- cubic GaAl3P4 (space group P-43m), boron dopant on an aluminum site (BAl), ordered alloy: HSE d_min(B–P), q = 0 2.07 Å, off-center displacement of B (charge state 0) 0.01 Å